First-principles data

Compound  System  Theory  Remark  ε_r^S (static, mean)  Direction-averaged optical permittivity  Minimum principal value of the static relative permittivity tensor at fixed strain  Intermediate principal clamped static permittivity ε^S  Highest principal static k value at fixed strain
P21/c-phase Hf0.5Zr0.5O2 doped with germanium (3.12% of cations) and containing uncompensated oxygen vacancies (3.12% of oxygen sites)  cell and ions relaxed to zero stress, single Zr16Hf15GeO62 SQS cell  DFT-HSE06  not checked against measurements  18.4  4.52  15.4  18.7  21.0